Simulation summary

* IrSi2, (111) film, about 10 Å thick, with Al for the outermost Si: WC+SOC density of states within about 0.2 eV of the Fermi level 0.456 states/eV per atom
* tetragonal TaVRu₂ in #123: DFT-PBEsol density of states within about 0.2 eV of the Fermi level 0.976 states/eV per atom, mean Fermi velocity 3.499 10⁵ m/s, shear modulus (Hill average) 83.72 GPa, Young's modulus (Hill average) 227.8 GPa, elastic constant C11 432.4 GPa, elastic constant C12 161.2 GPa
* orthorhombic Co₃Pd in #44, (100) facet, thickness t = 6.4 Å: DFT-PBEsol density of states within about 0.2 eV of the Fermi level 1.257 states/eV per atom, spin polarisation near the Fermi level -74.50 %, largest spin moment on one atom 2.018 μB
* monoclinic InAl₆ in #12, (100) facet, thickness t = 14.2 Å: PBE+D2 density of states within about 0.2 eV of the Fermi level 0.440 states/eV per atom